Computed values

According to r2SCAN+rVV10, Na3VS4 (space group P-43n) has an energy of formation of -1.15 eV per atom.
According to r2SCAN, Hf2I2P (space group R-3m, no. 166) has a root-mean-square Fermi velocity of 7.61 10⁵ m/s and a mean plasma frequency within the layers in r2SCAN of 4.44 eV.
According to r2SCAN, Nowotny–Juza lithium zinc arsenide has a calculated band gap of 1.13 eV. As measured, it has a band gap of 1.51 eV.
According to r2SCAN+rVV10, I4SiSr4 (space group C2/m, no. 12) has a calculated Kane energy of the transition across the least direct gap of 0.34 eV and a calculated height of the onset of absorption above the band gap of 0.14 eV.
According to an independent-particle absorption spectrum (r2SCAN, shifted to r2SCAN+rVV10's gap), Ba2Ca2OP2 (space group I4/mmm, no. 139) has a calculated height of the onset of absorption above the band gap of 0.04 eV.
According to r2SCAN+rVV10, B2F7Rb (space group C2/c, no. 15) has a volume of 15.1 Å³ per atom.
At the the Bethe-Salpeter equation (on r2SCAN's bands) level, CsCuC2 (space group P42/mmc) shows a binding energy of the lowest singlet exciton by the Bethe-Salpeter equation of 0.568 eV and a separation of the lowest singlet from the first that isn't dark of 60 meV.
According to r2SCAN, NiAlSi (space group Pnma) has a density of 4.74 g/cm³, an energy above competing phases of 202 meV/atom, a cohesive energy of 4.63 eV/atom and a states at Fermi level of 0.34 per eV per atom.
According to r2SCAN, Sr2InSbO6 (space group P21/c) has a hole mass in the heaviest direction of 2.67 mₑ, a holes' distance to the next band at their edge of 0.00 eV, an electrons' least distance to the next band, among the states near their edge of 2.71 eV, a holes' least distance to the next band, among the states near their edge of 0.00 eV, a distance from the electrons' edge to the other spin's of 0.00 eV and a distance from the holes' edge to the other spin's of 0.00 eV.
According to r2SCAN, YRh3B2 (space group P6/mmm) has a density of 8.86 g/cm³, an energy above competing phases of 3 meV/atom, a cohesive energy of 6.22 eV/atom and a states at Fermi level of 0.37 per eV per atom.
At the DD-RSH-CAM with spin-orbit coupling level, AsBr3Ca3 (space group Pm-3m, no. 221) shows a calculated band gap of 3.19 eV.
At the r2SCAN+D4 level, BiFO3Te (space group P21, no. 4) shows an energy of formation of -1.53 eV per atom.